DFT-PBEsol gives GaBNP (P3m1) (at 8 GPa) a softest optical mode frequency at q = 0 (negative if unstable) of 151.1 cm⁻¹, a lattice thermal conductivity at 300 K, averaged over x, y and z of 171.0 W/(m·K), a lattice thermal conductivity κ_⊥ (normal to c) at 300 K of 201.8 W/(m·K), a c-axis component of the lattice thermal conductivity tensor at 300 K of 109.2 W/(m·K) and an average lattice thermal conductivity of the isotopically pure crystal at 300 K of 184.6 W/(m·K).
DFT-HSE06 predicts that monoclinic Zn2Pb2S3Te (Pm, #6) (using the Pb2Cd2S3Te cell parameters) has a softest optical mode frequency at q = 0 (negative if unstable) of 33.63 cm⁻¹.
r2SCAN+D3(BJ)-ATM gives hexagonal LaFrO2 (P6_3/mmc, #194) (using the FrYO2 cell parameters) a softest optical mode frequency at q = 0 (negative if unstable) of 39.48 cm⁻¹, a ⟨ε_∞⟩ of 4.256, a polarization-averaged long-wavelength refractive index of 2.063 and a birefringence Δn (n_e − n_o) of -0.078.
DFT-PBEsol gives orthorhombic LiSb3O4Cl2 (Amm2, #38) (+3% biaxial (100) strain at constant perpendicular cell length) a softest optical mode frequency at q = 0 (negative if unstable) of 61.77 cm⁻¹.
DFT-PBEsol predicts that trigonal Al3InB2As6 (P3m1, #156) has a softest optical mode frequency at q = 0 (negative if unstable) of 35.79 cm⁻¹.
HSE06+D3 gives monoclinic TiSe2Br2 (C2/m, #12) a softest optical mode frequency at q = 0 (negative if unstable) of 57.11 cm⁻¹.
DFT-PBEsol gives yttrium hypocarbide electride (+1.6% biaxial (0001) strain at constant perpendicular cell length) a softest optical mode frequency at q = 0 (negative if unstable) of 130.6 cm⁻¹.
rVV10 gives monoclinic dicopper selenide (Cu2Se) (C2/m, #12) (using the Cu2Te cell parameters) a softest optical mode frequency at q = 0 (negative if unstable) of 13.27 cm⁻¹.
PET-OMat-S (machine-learned potential) gives TiVCo2Bi2 (P-4m2) (on the lattice of TiVCo2Sb2) a softest optical mode frequency at q = 0 (negative if unstable) of 59.42 cm⁻¹.
PET-OMat-S (machine-learned potential) gives monoclinic Zn3MgSeTe2S (Pm, #6) a softest optical mode frequency at q = 0 (negative if unstable) of 34.97 cm⁻¹.
DFT-PBEsol gives rhombohedral ZnCd4Mg2Te7 (R3m, #160) a softest optical mode frequency at q = 0 (negative if unstable) of 16.75 cm⁻¹.
DFT-PBEsol gives tetragonal Cu2PS4 (I-42m, #121) ((001)-plane biaxial strain: +1.2%) a softest optical mode frequency at q = 0 (negative if unstable) of 95.49 cm⁻¹.